With r2SCAN, we obtain for a dilute Ge solute in Cu2MnAl Heusler alloy (Fm-3m) (remark: it replaces Al) an E_sol at the solubility limit of 0.53 eV and a volume change of 1.2 Å³ per solute atom.

Calculations on a dilute P solute in Sc₃Fe₂Si₃ (Cmcm) with r2SCAN (remark: it replaces Si) yield an E_sol at the solubility limit of 0.30 eV and a volume change of -4.1 Å³ per solute atom.